Crystal	Symmetry	Case	Functional	Remark	Result
LiInSe₂	R3̄m	-	MACE-MPA-0 (machine-learned potential)	-	formation energy -0.81 eV per atom
Hf3TaAl2	P-3m1	-	r2SCAN+SOC	-	density of states within about 0.4 eV of the Fermi level 0.744 states/eV per atom
Ca₂Ni₃Au	R3̄m	-	vdW-DF-C09	-	formation energy -0.32 eV per atom
MgCd₃S₃Se	P3m1	4 GPa	HSE03	-	calculated smallest direct gap 1.938 eV
PrYO₂	R3̄m	-	PBEsol+U+SOC	-	net magnetic moment 0.49 μB per atom
NbNi2	I4/mmm	-	MACE-MPA-0 (machine-learned potential)	without LO-TO splitting	highest zone-center phonon frequency 231 cm⁻¹
NaCaClBr₂	Cmcm	-	PET-OMat-S (machine-learned potential)	-	bulk modulus 19 GPa
TiMoSi	P4/nmm	-	HSE06	-	lowest optical phonon at the zone centre (negative if imaginary) 139.7 cm⁻¹
CaSn2S3	P-3m1	-	HSE06	-	formation energy -0.98 eV per atom
HgZn₃S₂Se₂	Pm	uniaxially strained by +1% along [100]	HSE06	-	calculated smallest direct gap 1.778 eV; energy relative to the unstrained cell 0.716 meV/atom; uniaxial stress, positive in tension 0.999 GPa
AgScSnO₄	I4̄	-	SevenNet-l3i5 (machine-learned potential)	-	volume 18.7 Å³ per atom
Mg₂Y₆Ga₃Si	I4mm	ε_biax = -2.4% in the (001) plane	PBEsol	without LO-TO splitting	highest zone-center phonon frequency 248 cm⁻¹
PtCuAl	Ama2	-	GAM	doubtful: it relaxed to a cell whose proportions differ from the given one's by over 8%	formation energy -0.51 eV per atom
AcZn₂VN₄	I4̄2m	uniaxially strained by -1% along [001]	r2SCAN	-	volume 13.2 Å³ per atom
GePbCSn	Cc	5 GPa	PBEsol	-	volume 21.4 Å³ per atom
LaNiCu2	R3m	-	PBEsol	-	lowest optical phonon at the zone centre (negative if imaginary) 68.35 cm⁻¹
CaZnGa3	I-4m2	-	PBEsol	-	elastic constant C33 147.2 GPa; elastic constant C44 43.45 GPa; Drude plasma energy (mean over directions) 5.054 eV; Drude plasma energy (in the basal plane) 5.710 eV; Drude plasma energy (along c) 3.378 eV; resistivity times mean free path, ρλ (mean over directions) 19.36 10⁻¹⁶ Ω m²
Na₂CdZn₃AlGaSe₈	P1	-	r2SCAN	-	hole mass (harmonic mean over directions) 0.501 m_e; shear modulus (Hill average) 16.58 GPa; Young's modulus (Hill average) 44.65 GPa; Poisson's ratio (Hill average) 0.346; longitudinal speed of sound in a polycrystal 3.999 km/s
Sn₃Si₄C₃	Cm	-	MACE-MPA-0 (machine-learned potential)	-	shear modulus (Hill average) 38.83 GPa; Young's modulus (Hill average) 102.5 GPa; Poisson's ratio (Hill average) 0.319; longitudinal speed of sound in a polycrystal 5.415 km/s; transverse speed of sound in a polycrystal 2.790 km/s; elastic Debye temperature 363.2 K
LaRu2GeP	I4mm	+1% biaxial strain in the (001) plane	mBEEF	-	volume 17.7 Å³ per atom
YNiB₂	Amm2	-	MACE-MPA-0 (machine-learned potential)	-	volume 13.7 Å³ per atom
NbGe₂	Fddd	-	r2SCAN+SOC	-	density of states within about 0.2 eV of the Fermi level 0.340 states/eV per atom
ZrIr₂Zn	P4/mmm	-	PET-OMat-S (machine-learned potential)	without LO-TO splitting	highest zone-center phonon frequency 209 cm⁻¹
Pt₄AgTi₅	Pmmm	-	MACE-MPA-0 (machine-learned potential)	-	formation energy -0.71 eV per atom
TaNbCo3Cu	R3m	-	SevenNet-l3i5 (machine-learned potential)	without LO-TO splitting	highest zone-center phonon frequency 347 cm⁻¹
Pt₂Rh₃Al₅	P4/mmm	-	optB86b-vdW	doubtful: it includes the strain energy of another functional's geometry	formation energy -1.00 eV per atom
Ba3CaTe4	Cmmm	-	r2SCAN	-	volume 41.2 Å³ per atom
Cs₃KI₄	Cmmm	-	WC	-	formation energy -1.68 eV per atom
CaIn₂PbCl₆	R3	-	HSE06	-	calculated band gap 4.24 eV
Li₂HgSiS₃Se	Cm	-	r2SCAN	-	mean electron effective mass 0.24 electron masses
TiCr₃N₄	Pm3̄m	-	BEEF-vdW	not the ground state; doubtful: the cell and its end members may not have kept one structure	energy of mixing from TiN and CrN in the Fm-3m structure -40.85 meV/atom
WTaGe₂Si₂	Cm	-	SevenNet-0 (machine-learned potential)	-	lowest optical phonon at the zone centre (negative if imaginary) 88.73 cm⁻¹